first intermediate in the aqueous oxidation of the Ge-Si bond of Ge(SiH3)(OH)2-SiH3 (a cluster model of SiGe) by HOCl, 3 further explicit waters, etchant at 1 mol/L, multistep oxidation; at this point: with the bond whole by B3LYP-D4/C-PCM => Ge-Si bond distance (bond to the leaving group) 2.687 Å
a-HfO2 on a-InGaZnO4, O atom (bonded to 3 Hf at 2.09 to 2.11 Å; 2.2 Å into the amorphous HfO2 from the interface) in a stack by HSE06 hybrid DFT (remark: one small model of the interface) => O IAO charge (ground state) -0.78 e
gas-phase reaction CoCp(CO)(OH2) → CoCp(OH2) + CO by a collision-limit estimate on ωB97M(2)//PBE0-D3(BJ) (remark: not checked against measurements; a ground state's spin is unsure) => log₁₀ of the upper-bound high-pressure-limit rate coefficient in s⁻¹ at 200 °C 0.8, log₁₀ of the upper-bound high-pressure-limit rate coefficient in s⁻¹ at 300 °C 3.7, log₁₀ of the upper-bound high-pressure-limit rate coefficient in s⁻¹ at 400 °C 5.7
H2O impurity (one molecule, intact or as two OH) in amorphous 4:1:1 In-Ga-Zn oxide, at a site beside a void where it rests at charge 0 as two hydroxyls, with O bonded to Zn at 2.08 Å, In at 2.26 Å, In at 2.26 Å, and O bonded to In at 2.09 Å, In at 2.17 Å by r2SCAN meta-GGA (remark: a learned potential made the glass; not checked against measurements, and a related check on crystals missed; one site in one model) => energy of the dissociated state (two OH groups) relative to the molecular state -0.41 eV